Computed values

compound  case  theory  remark  result
SiBr3I* dissociation into SiBr3* and I* on the Si-terminated C49-TiSi2(021) surface (a < c < b)  -  harmonic transition-state theory on optB88-vdW//rev-vdW-DF2  the same calculation in rev-vdW-DF2 missed its lab check on barriers  log10 of the forward rate constant in s⁻¹ (200 °C) 12.3; log10 of the forward rate constant in s⁻¹ (300 °C) 12.3; log10 of the forward rate constant in s⁻¹ (400 °C) 12.3; log10 of the backward rate constant in s⁻¹ (300 °C, per site at unit coverages) 0.6; log10 of the reaction probability per collision from the gas (300 °C) 0.0
heavily tungsten-doped SnO2 (P42/mnm) with 3.12% tin-site substitution (8.6×10²⁰ cm⁻³)  periodic array of neutral dopants, at the undoped r2SCAN lattice, no spin-orbit coupling  TASK on r2SCAN geometries  not checked against measurements; dopant states pin the Fermi level, so the carrier count is an estimate  shift of the valence band edge on doping (aligned at the host's cores) -0.031 eV; spectral weight kept by the valence band edge 99 %; share of the valence band edge on W 0.0 %; spin splitting of the valence band edge (minority minus majority) -0.004 eV; shift of the conduction band edge on doping (aligned at the host's cores) 0.046 eV; spectral weight kept by the conduction band edge 97 %